Calculated properties

We ran PET-OMat-S (machine-learned potential) on Ta<sub>2</sub>WN<sub>3</sub> in No. 190 (remark: without LO-TO splitting) and found that its highest-frequency Γ mode without LO–TO splitting is 679 cm-1.

We ran MS-B86bl on GaAl<sub>3</sub>As<sub>2</sub>P<sub>2</sub> in No. 156 and found that its E<sub>form</sub> is -0.54 eV atom⁻¹.

When NiAl<sub>2</sub> in No. 225 is calculated with HISS, the theoretical bandgap energy is 0.00 eV.

When TaV<sub>2</sub>MoO<sub>6</sub> in No. 146 (at 7.5 GPa) is calculated with PBEsol+DMFT, the largest long-lived d-shell local moment in the paramagnetic state is 2.644 μB and the highest instantaneous on-site magnetic moment of the d electrons is 2.813 μB.

We ran SevenNet-0 (machine-learned potential) on Ti5Mo3 in Cmmm and found that its E<sub>form</sub> is -0.24 eV atom⁻¹.

When arsenopyrite-type iridium dinitride (+2.4% uniaxial strain along [010], other dimensions held) is calculated with r²SCAN, the strain energy is 13.23 meV per atom and the longitudinal stress in uniaxial tension (+) or compression (−) is 18.55 GPa.

When W<sub>2</sub>CSi in No. 31 is calculated with r²SCAN, the crystal density is 13.09 g/cm3, the avg. NN distance r<sub>NN</sub> is 2.180 Å, the unit-cell edge length a is 3.012 Å, the b lattice parameter is 6.596 Å, the c is 5.208 Å and the average W-site bond length (first coordination sphere) is 2.091 Å.

We ran r²SCAN on Pd5Sn in C2/m and found that its V/N is 15.6 Å³ per atom.

When BeZn<sub>4</sub>SSe<sub>4</sub> in No. 160 is calculated with GGA-PBEsol (remark: without LO-TO splitting), the highest-frequency Γ mode without LO–TO splitting is 526 cm-1.

When V2Rh2ZnIn in P4mm is calculated with GGA-PBEsol (remark: doubtful), the mean density of states in a window of roughly ±0.4 eV centred on E<sub>F</sub> is 0.849 states/eV per atom.

We ran r²SCAN on LiGaC in No. 216 (remark: doubtful: two programs disagree under PBEsol) and found that its theoretical smallest valence-to-conduction band gap at the same k-point is 2.152 eV.

We ran PET-MAD-S 1.6 (machine-learned potential) on Ta<sub>7</sub>Ir in No. 200 and found that its longitudinal wave velocity of the polycrystalline aggregate is 3.989 km s⁻¹, its shear sound speed (polycrystalline) is 2.108 km s⁻¹ and its Debye temperature from elastic wave velocities is 270.4 K.

We ran LDA on SrScGa in P4/nmm and found that its mean density of states in a window of roughly ±0.2 eV centred on E<sub>F</sub> is 0.504 states/eV per atom.

When MgPtZn in No. 38 is calculated with BLYP, the E<sub>form</sub> is -0.69 eV atom⁻¹.

We ran GGA-PBEsol on NbW4 in I4/m and found that its elastic constant C<sub>33</sub> is 505.3 GPa, its elastic constant C<sub>44</sub> is 124.9 GPa, its VRH Poisson's ratio is 0.298, its longitudinal wave velocity of the polycrystalline aggregate is 5.256 km s⁻¹, its shear sound speed (polycrystalline) is 2.819 km s⁻¹ and its Debye temperature from elastic wave velocities is 372.0 K.

When Fe<sub>6</sub>InPb<sub>5</sub> in No. 44 is calculated with GGA-PBEsol, the E<sub>form</sub> is 0.29 eV atom⁻¹.

When HfNbZnC in No. 164 is calculated with GGA-PBEsol, the electron-phonon resistivity at 300 K is 75.9 μΩ-cm.

We ran r²SCAN on KGaSbH in No. 160 and found that its maximum zone-centre phonon frequency ω<sub>max</sub> of the modelled cell is 1581 cm-1.

We ran PET-OMat-S (machine-learned potential) on B3P2Sb in P3m1 (+1.5% biaxial strain in the (0001) plane) and found that its strain energy is 6.081 meV per atom and its mean in-plane stress (negative in compression) is 4.566 GPa.

When Zr3S2Se4 in P-3m1 (-1% biaxial strain in the (0001) plane) is calculated with rVV10+SOC, the min. optical phonon freq. at Γ (imag. as negative) is 21.71 cm-1.

We ran vdW-DF2 on NbAg3Au in Cm and found that its E<sub>form</sub> is 0.21 eV atom⁻¹.

When ZrCuAg in No. 107 is calculated with GGA-PBEsol, the theoretical bandgap energy is 0.00 eV.

When AgCu<sub>2</sub>PS<sub>4</sub> in No. 121 is calculated with r2SCAN+D4, the V/N is 18.2 Å³ per atom.

When BaAu<sub>2</sub>Sn<sub>2</sub> in No. 139 (+4.5% shear strain between [110] and [001]) is calculated with MACE-MPA-0 (machine-learned potential), the min. optical phonon freq. at Γ (imag. as negative) is 36.76 cm-1.